PET-MAD (a learned potential) gives surface oxygen on a monolayer Pt film on Ru(0001) after 30 × 10⁻⁶ Torr·s of O2 at 200 K an adsorption energy of the last-adsorbed oxygen atoms of -0.785 eV and an average adsorption energy per O atom of -1.18 eV.

PET-MAD (a learned potential) predicts that oxygen on Rh(111), after 3 L of O2 at 300 K has an adsorption energy of the last-adsorbed oxygen atoms of -2.03 eV and an average adsorption energy per O atom of -2.63 eV.

r2SCAN (VASP) predicts that O/Nb(110) (300 L O2 at 600 K) has an adsorption energy of the last-adsorbed oxygen atoms of -3.73 eV and an average adsorption energy per O atom of -4.50 eV.

PET-MAD (a learned potential) predicts that O/Ag(111) (1000 L O2 at 250 K) has an adsorption energy of the last-adsorbed oxygen atoms of -1.42 eV and an average adsorption energy per O atom of -1.41 eV.

the mean of r2SCAN and BEEF-vdW gives surface oxygen on a monolayer Pd film on Au(111) after 300 × 10⁻⁶ Torr·s of O2 at 600 K an adsorption energy of the last-adsorbed oxygen atoms of -1.25 eV and an average adsorption energy per O atom of -1.28 eV.

the mean of r2SCAN and BEEF-vdW predicts that O/W(110) (10 L O2 at 300 K) has an adsorption energy of the last-adsorbed oxygen atoms of -3.76 eV and an average adsorption energy per O atom of -3.97 eV.

PET-MAD (a learned potential) predicts that oxygen on a monolayer of Pd on Ru(0001), after 300 L of O2 at 600 K has an adsorption energy of the last-adsorbed oxygen atoms of -1.09 eV and an average adsorption energy per O atom of -1.58 eV.

the mean of r2SCAN and BEEF-vdW predicts that oxygen on Pt(111) at +2% strain, after 1000 L of O2 at 250 K has an adsorption energy of the last-adsorbed oxygen atoms of -1.24 eV and an average adsorption energy per O atom of -1.24 eV.

r2SCAN (VASP) gives O/Ru(0001) (30 L O2 at 200 K) an adsorption energy of the last-adsorbed oxygen atoms of -2.06 eV and an average adsorption energy per O atom of -2.58 eV.

the mean of r2SCAN and BEEF-vdW gives surface oxygen on a monolayer Pt film on Ir(111) after 30 × 10⁻⁶ Torr·s of O2 at 200 K an adsorption energy of the last-adsorbed oxygen atoms of -0.636 eV and an average adsorption energy per O atom of -0.567 eV.

the mean of r2SCAN and BEEF-vdW predicts that oxygen on Ni(111), after 3 L of O2 at 350 K has an adsorption energy of the last-adsorbed oxygen atoms of -2.38 eV and an average adsorption energy per O atom of -2.41 eV.

PET-MAD (a learned potential) gives oxygen on Re(0001), after 3 L of O2 at 350 K an adsorption energy of the last-adsorbed oxygen atoms of -4.19 eV and an average adsorption energy per O atom of -4.67 eV.

the mean of r2SCAN and BEEF-vdW gives O/Co(0001) (30 L O2 at 400 K) (remark: a bulk oxide is more stable) an adsorption energy of the last-adsorbed oxygen atoms of -2.20 eV and an average adsorption energy per O atom of -2.46 eV.

PET-MAD (a learned potential) gives oxygen on a monolayer of Rh on Ir(111), after 30 L of O2 at 200 K an adsorption energy of the last-adsorbed oxygen atoms of -1.22 eV and an average adsorption energy per O atom of -2.26 eV.

BEEF-vdW (VASP) gives oxygen on Pd(111), after 30 L of O2 at 400 K an adsorption energy of the last-adsorbed oxygen atoms of -1.22 eV and an average adsorption energy per O atom of -1.24 eV.

BEEF-vdW (VASP) gives oxygen on Ir(111), after 100 L of O2 at 300 K an adsorption energy of the last-adsorbed oxygen atoms of -0.624 eV and an average adsorption energy per O atom of -1.26 eV.